First-principles data

- Co-Ni-Cu compound CoNi3Cu4 (space group P4mm, No. 99): r2SCAN+rVV10 electronic DOS in a window of about ±0.4 eV centered on the Fermi energy 0.649 states/eV per atom, DOS spin polarization near EF -53.18 %, largest atomic spin magnetic moment 2.008 μ_B
- TaNiSi (space group R-3m): DFT (PBEsol) electronic DOS in a window of about ±0.4 eV centered on the Fermi energy 0.542 states/eV per atom
- Rh-Sn compound Rh7Sn (space group Fm-3m, No. 225): HSE06 hybrid DFT electronic DOS in a window of about ±0.4 eV centered on the Fermi energy 0.738 states/eV per atom
- TaS2 (tantalum sulfide) (space group R-3m, No. 166), oxygen replacing sulfur (O(S)), x_O = 12.5%: HISS electronic DOS in a window of about ±0.4 eV centered on the Fermi energy 0.332 states/eV per atom
- Pd-Sn-Pb compound Pd9Sn2Pb (space group P-3m1, No. 164): HSE06 hybrid DFT electronic DOS in a window of about ±0.4 eV centered on the Fermi energy 0.219 states/eV per atom
- Ti-V-Pd compound Ti2VPd9 (space group P4/mmm, No. 123), neutral antisite palladium on the vanadium sublattice (Pd(V)), 48-atom simulation cell: DFT (PBEsol) electronic DOS in a window of about ±0.4 eV centered on the Fermi energy 0.595 states/eV per atom, DOS spin polarization near EF 23.86 %, total spin magnetic moment of the cell 1.624 μ_B, largest atomic spin magnetic moment 1.103 μ_B
- Sc3ZnAl3Ge2 (space group P31m), Ga substituting for Ge, 1 in 6: r2SCAN+SOC electronic DOS in a window of about ±0.4 eV centered on the Fermi energy 0.448 states/eV per atom
- ZrNi2Si2 (space group I4/mmm), Ga substituting for Si, 25% Ga: r2SCAN+rVV10 electronic DOS in a window of about ±0.4 eV centered on the Fermi energy 0.640 states/eV per atom
- Pd7BiAs2 (space group Fmmm), neutral Pd vacancy (12-fold site), 30-atom cell: r2SCAN+SOC electronic DOS in a window of about ±0.4 eV centered on the Fermi energy 0.495 states/eV per atom
- Ba2TaRuO6 (space group P4/mmm), neutral O vacancy (next to 1 Ru and 1 Ta), 30-atom cell: DFT (PBEsol) electronic DOS in a window of about ±0.4 eV centered on the Fermi energy 0.210 states/eV per atom, DOS spin polarization near EF 9.41 %, total spin magnetic moment of the cell 0.996 μ_B, largest atomic spin magnetic moment 0.594 μ_B
- La2MnPt4Si3 (lanthanum manganese platinum silicide) (space group P-4m2, No. 115), neutral lanthanum vacancy (V(La)), 30-atom simulation cell: r2SCAN meta-GGA (remark: not the ground state) electronic DOS in a window of about ±0.4 eV centered on the Fermi energy 0.530 states/eV per atom, DOS spin polarization near EF -2.48 %, total spin magnetic moment of the cell 12.69 μ_B, largest atomic spin magnetic moment 4.085 μ_B
- YRhAl5 (space group P4/mmm): DFT-LDA (remark: doubtful) electronic DOS in a window of about ±0.4 eV centered on the Fermi energy 0.251 states/eV per atom